compound	space group	experiment	theory	E_f [eV per atom]
monoclinic W2CuYO8	No. 13	-	r2SCAN0	-2.4
CoGeSi	F-43m	-	DFT (r2SCAN)	-0.2
Y2CoSn6	Cmmm	-	DFT (r2SCAN)	-0.4
Hf3Sb	I-4	-	DFT (r2SCAN)	-0.4
tetragonal Cu2CaO2	No. 141	-	PBE0	-1.5
monoclinic ordered Mg0.25Zn0.75O	No. 8	-	r2SCANh	-2.0
monoclinic HfLi2S3	No. 12	-	DFT (r2SCAN)	-1.7
cubic IrOsZrSc	No. 216	-	DFT (r2SCAN)	-0.8
hexagonal In4Pt4Dy	No. 194	-	DFT (r2SCAN)	-0.8
triclinic Nb2LiO5	No. 1	-	DFT (r2SCAN)	-2.7
rhombohedral InSc3S6	No. 146	-	r2SCAN+rVV10	-1.8
Pb3SnTe4	R-3m	-	r2SCAN+rVV10	-0.4
tetragonal Ni3Fe2	No. 139	-	DFT (r2SCAN)	-0.1
monoclinic Ti2Sr5N6	No. 15	-	HSE06+D3	-1.2
rhombohedral Sb8Se3	No. 166	-	r2SCAN+D4	-0.1
rhombohedral Ca2P2Se6	No. 148	-	r2SCAN+rVV10	-1.0
monoclinic Cr2TiPo4	No. 12	-	DFT (r2SCAN)	-0.3
monoclinic CdAgTlTe3	No. 8	-	r2SCAN+rVV10	-0.2
rhombohedral Ca3Si9B36C	No. 160	-	DFT (r2SCAN)	-0.3
triclinic Hg5O2F5	No. 2	-	r2SCAN+rVV10	-1.2
monoclinic InHgCuTe3	No. 8	-	DFT (r2SCAN)	-0.3
rhombohedral Al2Cu15La2	No. 166	-	DFT (r2SCAN)	-0.1
tetragonal SrLi2SiS4	No. 121	-	r2SCAN+rVV10	-1.6
monoclinic WLa2SrO7	No. 14	-	hybrid DFT (HSE06)	-3.1
orthorhombic VCdCuO4	No. 63	-	r2SCAN+U	-1.7
tetragonal SiO2	No. 122	SiO2 (phase not stated): formation enthalpy -217.7 kcal/mol (298 K, crystalline)	r2SCAN+rVV10	-3.0
orthorhombic PtSrGe2	No. 63	-	DFT (r2SCAN)	-0.7
Th7Te12	P-6	-	r2SCAN+rVV10	-1.5
hexagonal InSr3	No. 176	-	DFT (r2SCAN)	-0.3
orthorhombic VRbO3	No. 57	-	r2SCAN+rVV10	-2.6
rhombohedral TaZr2C	No. 166	-	DFT (r2SCAN)	-0.3
rhombohedral Y2NS	No. 166	-	DFT (r2SCAN)	-2.1